Calculated properties

vdW-DF-cx predicts that MnAuZn6 in P4/mmm, #123 (non-spin-polarized) has an electronic density of states near the Fermi level (within about 0.4 eV) of 0.716 states/eV per atom.

DFT-PBEsol gives Ce4IrSeS2 in P2/m, #10 a magnetic moment per atom of 0.26 μB/atom.